PBEsol gives MgCd₃SeTe₃ in #8 a formation energy from the elements of -0.54 eV per atom.
PBEsol predicts that CoPt₂NiAl₄ in #65 has a formation energy from the elements of -0.77 eV per atom.
PBEsol+D3(BJ) predicts that PbHg₂Se₂Te in #71 (remark: doubtful: it includes the strain energy of another functional's geometry) has a formation energy from the elements of -0.15 eV per atom.
r²SCAN predicts that NaLiTa₂O₆ in #146 (R3 ordering, 50% unlike pairs) has a formation energy from the elements of -2.75 eV per atom.
PET-OMat-S+D3(BJ) (machine-learned potential) predicts that Be₄ZnTe₅ in #119 has a formation energy from the elements of -0.32 eV per atom.
PET-MAD-S 1.6 (machine-learned potential) predicts that Rb2Pb2PAs in P3m1 has a formation energy from the elements of -0.44 eV per atom.
r²SCAN predicts that Cd6S2SeTe3 in Cm has a formation energy from the elements of -0.64 eV per atom.
MS-B86bl gives Fr₂PdF₅ in #123 (remark: doubtful: it includes the strain energy of another functional's geometry) a formation energy from the elements of -2.01 eV per atom.